Calculated properties

crystal	space group	system	lab value	functional	remark	result
LiCu(111) slab	Pm$\bar{3}$m	-	-	r2SCAN+rVV10	-	surface energy 0.92 J/m²
La$_2$IrGe$_2$	C2/m	-	-	r2SCAN+rVV10	-	largest atomic moment 0.17 μB; magnetisation 0.00 T; size of the spin polarisation at Fermi level 0.0 %; lead of parallel spins over the best other order -4 meV per magnetic atom
BaLaGa(010) slab	Cmcm	-	-	r2SCAN+rVV10	-	surface energy 0.32 J/m²
MoSe$_2$	P$\bar{6}$2c	-	MoSe2 (P63/mmc): formation enthalpy -234.4 kJ/mol (298 K, fluorine combustion calorimetry)	optB86b-vdW	-	formation energy -0.67 eV per atom
LaPdGe2	Cmcm	-	-	r2SCAN	-	volume 21.2 Å³ per atom
Ti$_2$Ga$_2$C	R$\bar{3}$m	-	-	r2SCAN	-	magnetic moment 0.00 μB per atom
Re$_2$Os$_2$Ir	R$\bar{3}$m	-	-	r2SCAN	-	volume 14.3 Å³ per atom
NdZnAsO	R$\bar{3}$m	-	-	PBEsol	4f moments left out	magnetic moment 0.00 μB per atom
Zn$_2$P$_2$S$_6$	C2/m	-	-	rev-vdW-DF2	-	volume 19.9 Å³ per atom
Sb2Se2S	R-3m	-	-	r2SCAN+rVV10	-	formation energy -0.28 eV per atom
HfHg$_2$B	P$\bar{3}$m1	-	-	r2SCAN	-	volume 17.5 Å³ per atom
hBN with C on B(0,0) B(1,1) B(2,1) N(0,0) N(1,0) N(2,0) at (+2, 0)% strain	-	-	-	ΔSCF with r2SCAN (spin-purified singlet)	-	zero-phonon line 2.564 eV
Ir$_2$P(210) slab	Fm$\bar{3}$m	-	-	PBE	-	surface energy 1.86 J/m²
SrCu$_2$Ga	R$\bar{3}$m	-	-	PBE	-	formation energy -0.26 eV per atom
SrPt3	R-3m	(10-11) surface	-	r2SCAN	-	surface energy 1.36 J/m²
Ba$_3$PN(11$\bar{2}$0) slab	P6$_3$/mmc	-	-	r2SCAN+rVV10	perhaps lowered by a distortion	surface energy 0.61 J/m²